{"formula": "triclinic MgO₈Sb₄", "sg": "P1̄, #2", "xc": "DFT (PBEsol)", "wavenumber of the lowest-lying optical phonon at the Brillouin zone centre (negative if imaginary) [cm^-1]": -121.9, "average ε∞": 6.285, "orientationally averaged refractive index in the long-wavelength limit": 2.507}